Simulation summary

crystal & symmetry & system & method & density of states within about 0.4 eV of the Fermi level [states/eV per atom] \\
\hline
GaZr$_{2}$ & P6$_{3}$/mmc, no. 194 & neutral Zr interstitial, 36-atom host supercell & HSE & 0.640 \\